First-principles data

cubic NiSi2 in Fm-3m, isolated [110] wire in vacuum, 0.47 nm in diameter,, modeled as a periodic Ni2Si3 cell of 5 atoms by RPBE on rescaled r2SCAN geometries (remark: its moments gain little, and may vanish with more k-points) → max. site magnetic moment 0.16 μB, algebraically smallest magnetic moment on any atom (largest moment defined as positive) 0.01 μB, signed sum of atomic magnetic moments in the 5-atom cell 0.30 μB
baddeleyite (ZrO2), Si-on-Zr substitution, spin-polarized, total moment 1 μB at charge state +1 and 0 μB at charge state 0, not the lowest-energy structure but a metastable one at charge state 0 by r2SCAN meta-GGA (remark: it has rearranged away from the named sites; such energies were too low in their lab check) → vertical transition energy for radiative electron capture, initial charge state +1 2.41 eV
HF2⁻ attack on a SiH3-GeH3 cluster representing SiGe with Si–Ge bond rupture in aqueous medium, 3 additional explicit H₂O, etchant at 1 mol L⁻¹, associative reaction path by B3LYP-D4/C-PCM (remark: this method missed its lab check; ωB97M-V's barriers for Ge and SiGe are far above those from measured etch rates) → ΔG at 25 °C from the lower to the upper of the two points defining the ωB97M-V barrier 94.7 kJ mol⁻¹
a-InZnO (In:Zn = 1:3), Zn atom (bonded to 4 O at 1.89 to 2.22 Å), defect-free quenched configuration #4 by HSE06 on r2SCAN geometries (remark: such values missed their lab check; a learned potential made the glass) → QCC C_Q for Zn-67 35.8 MHz
amorphous In-Ga-Zn oxide (In:Ga:Zn = 5:1:3), O atom (bonded to 2 In, 1 Ga and 1 Zn; 2.76 Å from the defect) at an O vacancy holding two H (charge 0; as two H on metals; the missing O was bonded to 3 In and 1 Ga; nearest metals Ga at 1.9 Å, In at 2.3 Å, In at 2.3 Å, In at 2.4 Å and In at 3.5 Å) by r2SCAN meta-GGA (remark: not checked against measurements; a learned potential made the glass; with the core hole its sign may differ) → O 1s XPS binding energy shift (initial-state approximation) referenced to the mean of all O sites in the defect-free film 0.28 eV, ΔE_B(O 1s, initial state) with respect to the same site in the defect-free cell 0.24 eV
CCHCHC* on Si-terminated NbSi2(10-12) by rev-vdW-DF2 → net atoms-in-molecules (AIM) charge of the adsorbate -3.30 e, ΔΦ_ads at an area of 1.53 nm² per adsorbate -0.26 eV, ω_max of the adsorbate (harmonic) 3047 cm^-1
Ni in place of one Co atom 1.9 Å below the ferromagnetic Co(0001) surface by r2SCAN+rVV10 on rescaled rev-vdW-DF2 geometries (remark: the same calculation in rev-vdW-DF2 missed its lab check on pure metals) → substitution energy (Ni taken from ferromagnetic solid Ni, Co returned to ferromagnetic solid Co) 0.01 eV, segregation energy E_seg with respect to the same type of site at a depth of 4.0 Å (negative if this site is favoured) 0.04 eV
bare copper(111), reaction [C4H9S]* + HfI4 → I* + [C4H9S]HfI3 at a full inhibitor layer of butanethiol (bound by BuSH → C4H9S* + ½ H2; 6.1 per nm²), 1.48 nm² surface unit cell, gas-phase pressure of 10 Pa by transition-state theory on optB88-vdW//r2SCAN+rVV10 (remark: not checked against measurements; a higher saddle may lie on the way; a surface atom is drawn up, over an unknown barrier; an inhibitor lifts off the surface, over an unknown barrier; from a constrained structure, not a true saddle; includes a rearrangement of the surface; the top may be a constrained point on the way into the layer; with estimated vibrations) → log10[k(250 °C)/s⁻¹] for the adsorbed precursor state reacting -5.6